First-principles data

Crystal & Case & Theory & Remark & Result \\
\hline
4-layer stack of WSi2N4 in AbBcBbA BcCaCcB CaAbAaC BcCaCcB stacking & sites lettered from the bottom, anions in capitals & r²SCAN+rVV10 & not checked against measurements & mean electrostatic potential at layer 2's atoms minus layer 1's (from the bottom) 135.1 mV; electron transfer upward from layer 1 to layer 2 -2.67 ×10¹² cm⁻²; mean electrostatic potential at layer 3's atoms minus layer 2's (from the bottom) 130.9 mV; electron transfer upward from layer 2 to layer 3 -2.70 ×10¹² cm⁻²; mean electrostatic potential at layer 4's atoms minus layer 3's (from the bottom) -131.7 mV; electron transfer upward from layer 3 to layer 4 2.68 ×10¹² cm⁻² \\
gaseous MoOCl(NEt2) & name: chloro(diethylamido)oxomolybdenum & binary-encounter-Bethe (BEB) theory on G0W0 levels//ωB97X-D3(BJ) & not checked against measurements; a ground state's spin is unsure & total electron-impact ionization cross section at 50 eV 22.8 Å²; total electron-impact ionization cross section at 70 eV 24.1 Å²; total electron-impact ionization cross section at 100 eV 23.5 Å²; total electron-impact ionization cross section at 200 eV 18.8 Å²; total electron-impact ionization cross section at 500 eV 11.1 Å²; total electron-impact ionization cross section at 1000 eV 6.72 Å² \\